Calculated properties

| crystal | case | functional | remark | adsorption energy (negative if bound) [eV] |
|---|---|---|---|---|
| Si2Cl6 adsorbed on amorphous SiO2 functionalized with Si-CH3 groups at 4.1 per nm² | intact molecule, surface coverage 0.69 nm^-2 | HSE06-D3//r²SCAN+rVV10 | not checked against measurements; one small patch, and a learned potential made the glass | -0.69 |